Calculated properties

Hf2Ta2CN3 (P-3m1), Nb substituting for Ta, 1 in 8 by HSE -> substitution energy -0.1 eV
Rb2AgBr3 (Pnma), point defect Pt_Ag, substitution level 1/8 by r2SCAN+rVV10 (remark: doubtful: it includes the strain energy of another functional's geometry) -> substitution energy 2.7 eV